B2H6/C54-TiSi2(001), clean surface, adsorbed without dissociation, 0.64/nm² | rev-vdW-DF2 (remark: the thin slab distorts; the surface is metastable, as it has a lower form; at best metastable, as a reacted form is lower in r2SCAN+rVV10) | shortest bond length between an B atom of the adsorbate and an Ti atom of the surface 2.37 angstrom
gaseous MoFCl5⁺, doublet, cation of: pentachlorofluoromolybdenum | ωB97X-D3(BJ) | Mo–F distance 1.819 angstrom | shortest center-to-ligand Mo-Cl distance 2.165 angstrom | max. central atom-ligand distance d(Mo-Cl) 2.411 angstrom | Cl-Mo-Cl bond angle (min.) 63 degrees | widest Cl–Mo–Cl angle 156 degrees | Cl-Mo-F bond angle (min.) 83 degrees
dehydrated a-SiO2 (strained, exposed Si sites, 1.4 free OH nm⁻²), C atom (bonded to 2 H, C and N; one of 2 alike) of intact adsorbed trimethyl(pyrrolidino)silane, adsorbate coverage of 0.69 per nm² | r2SCAN ΔSCF on r2SCAN+rVV10 geometries (remark: not checked against measurements; one small patch, and a learned potential made the glass; the surface is metastable, as it has a lower form) | core-level C 1s binding-energy shift (relative to C bonded to 2 H, N and C in gaseous SiMe3(NC4H8)) 0.79 eV | initial-state part of the C 1s shift (relative to C bonded to 2 H, N and C in gaseous SiMe3(NC4H8)) 1.62 eV | final-state (screening) part of the C 1s shift (relative to C bonded to 2 H, N and C in gaseous SiMe3(NC4H8)) -0.83 eV
diamond cubic Si (#227), divacancy, net magnetization 1 μB (q = -1), 0 μB (q = -2) | HSE06 (remark: the spin is unsure; may be a broken-symmetry spin state; such values missed their lab check) | energy released on relaxing charge state -1 from the equilibrium geometry of charge state -2 to its own 0.17 eV | electron–phonon coupling strength (Huang–Rhys factor) in charge state -1, from the geometry of charge state -2 13 | ħω_eff, charge state q = -1, along the -1/-2 configuration coordinate 13 meV | energy released on relaxing charge state -2 from the equilibrium geometry of charge state -1 to its own 0.20 eV | electron–phonon coupling strength (Huang–Rhys factor) in charge state -2, from the geometry of charge state -1 15 | ħω_eff, charge state q = -2, along the -1/-2 configuration coordinate 14 meV
cubic GaAs, hydrogen substituting for arsenic, q = -2, H relaxed into a vacancy–H_i-like complex, phonon–electron scattering omitted, n_def = 1 × 10^20 cm^-3 | r2SCAN + T-matrix and Boltzmann transport (remark: this method missed its lab check on dopants that give free carriers; the defect's scattering is probably a little low; rough, as an atom is too loosely held to be harmonic) | average phonon-defect relaxation rate 1/τ at 0.5 THz, force-constant change only 4.3 ns⁻¹ | average phonon-defect relaxation rate 1/τ at 1 THz, force-constant change only 39 ns⁻¹ | average phonon-defect relaxation rate 1/τ at 1.5 THz, force-constant change only 100 ns⁻¹ | average phonon-defect relaxation rate 1/τ at 2 THz, force-constant change only 82 ns⁻¹ | average phonon-defect relaxation rate 1/τ at 3 THz, force-constant change only 100 ns⁻¹ | average phonon-defect relaxation rate 1/τ at 4 THz, force-constant change only 160 ns⁻¹
(100) surface of β-ZrF4, reaction Zr(py)* + 4 F* → Zr vacancy + ZrF4(py)(g) (py = pyridine) at a top Zr atom (originally bonded to 6 F), 1.54 nm² slab cell | rev-vdW-DF2//r2SCAN+rVV10 (remark: not checked against measurements) | energy cost of releasing the etch product from the surface into the gas phase 3.10 eV
α-Al2O3, chlorine substituting for oxygen paired with carbon substituting for aluminum, charge +2, C1 symmetry, local vibrational mode: the 2nd highest of 3 | r2SCAN (remark: its lab check passed, but had no case like this) | change in harmonic wavenumber when the defect's carbon-12 atom is replaced by carbon-13 -41.5 1/cm
ZrO2 in the tetragonal P42/nmc structure with B replacing 12.5% of the cations, charge-balanced by vacancies on 3.12% of the O sites, unstressed, disorder represented by a single Zr28B4O62 quasirandom cell | HSE06 on r2SCAN+rVV10 geometries (remark: the same calculation in r2SCAN+rVV10 missed its lab check; the polar phase is strongly distorted; the tetragonal cell is distorted, and is tetragonal only on average) | E − E_Pca2_1 61.9 meV per formula unit
clean Cu(111) surface, tris(dimethylamino)silane adsorbed, in-plane cell area 0.88 nm² | optB88-vdW//r2SCAN+rVV10 (remark: not checked against measurements) | E_ads of the molecule (negative = bound) -0.91 eV
amorphous mixed oxide of indium, gallium and zinc in the atomic proportions 4:1:1, Ga atom (bonded to 5 O; 3.67 Å from the defect) at interstitial H (charge +1; as a hydroxyl; nearest metals Ga at 2.5 Å, In at 2.5 Å, In at 2.5 Å, Zn at 2.7 Å and In at 3.3 Å) | LAK on r2SCAN geometries (remark: such values missed their lab check; a learned potential made the glass) | gallium-71 quadrupolar coupling C_Q -13.9 MHz
amorphous indium-gallium oxide (1:1 In:Ga), O atom (bonded to 3 In; 3.47 Å from the defect) at an O vacancy holding one H (charge +1; as H on metal; the missing O was bonded to 2 In and 1 Ga; nearest metals In at 1.8 Å, In at 2.0 Å, Ga at 2.8 Å, In at 3.6 Å and Ga at 3.7 Å) | r2SCAN (remark: not checked against measurements; a learned potential made the glass; includes a lasting rearrangement of the glass; without the cell's charged background, about 0.2 eV higher per unit of positive charge; with the core hole its sign may differ) | O 1s XPS binding energy shift (initial-state approximation) referenced to the mean of all O sites in the defect-free film -0.28 eV | change in the atom's initial-state O 1s binding energy on introducing the defect -0.31 eV
the gas-phase reaction Zr(nPr)Cl3 → ZrCl3 + nPr | ωB97M-V//PBE0-D3(BJ) (remark: not checked against measurements) | DH_298 (bond dissociation enthalpy) 278.7 kJ mol⁻¹ | Gibbs free energy change of the reaction at 298 K and 1 bar 225 kJ mol⁻¹ | Gibbs free energy change of the reaction at 500 K and 1 bar 188 kJ mol⁻¹ | Gibbs free energy change of the reaction at 700 K and 1 bar 151 kJ mol⁻¹